{"formula": "LiTaTeO₆", "sg": "P-31c", "xc": "r2SCAN", "net magnetic moment μ [μB per atom]": 0.00}
{"formula": "MgMnZr₂O₆", "sg": "R3", "xc": "r2SCAN", "net magnetic moment μ [μB per atom]": 0.00}